Simulation summary

GeAlGaO4 in Cc by MACE-MPA-0 (machine-learned potential) -> bulk modulus 55 GPa
Ba1 Cu2 Ga1 in C2/m by LDA (remark: doubtful) -> density of states within about 0.4 eV of the Fermi level 0.610 states/eV per atom
α-ThSi2-type LaGe2 in I41/amd by PBEsol -> volume 23 Å³ per atom
ordered Mg0.25Cd0.5Zn0.25Se in P3m1 by PBEsol -> elastic constant C13 37.12 GPa, elastic constant C33 89.91 GPa, elastic constant C44 14.05 GPa, Poisson's ratio (Hill average) 0.357, longitudinal speed of sound in a polycrystal 3.865 km/s, transverse speed of sound in a polycrystal 1.820 km/s
N1 Ta1 Ti3 in Pm-3m by SevenNet-0 (machine-learned potential) -> formation energy -0.7 eV per atom
Ag2 Nb1 Rh1 in P4/mmm by LDA -> volume 16 Å³ per atom
ordered LuTe0.5S0.5 in R-3m by r2SCAN+rVV10+SOC -> volume 23 Å³ per atom
ordered CsCuClI0.5Br0.5 in Amm2 by HSE06 -> lattice constant a 7.581 Å, lattice constant b 4.444 Å, lattice constant c 15.74 Å, density 4.199 g/cm³, mean distance to the nearest neighbour 2.721 Å, shortest distance from Cs to its first shell of neighbours 3.466 Å